Calculated properties

r2SCAN meta-GGA run on a-InGaZnO4 at a low density of 5.53 g/cm³, O atom (bonded to 1 In, 1 Ga and 1 Zn; to 1 In, 1 Ga and 2 Zn without the defect; 2.89 Å from the defect) at interstitial H (charge +1; as a hydroxyl; nearest metals Ga at 2.5 Å, In at 2.7 Å, In at 2.7 Å, In at 2.8 Å and Zn at 3.1 Å) (remark: not checked against measurements; a learned potential made the glass; without the cell's charged background, about 0.2 eV higher per unit of positive charge; with the core hole its sign may differ) finished: O 1s binding energy shift without final-state effects, relative to the O average in the defect-free film = 0.15 eV, initial-state O 1s core-level binding energy shift relative to the same atom in the defect-free structure = 0.00 eV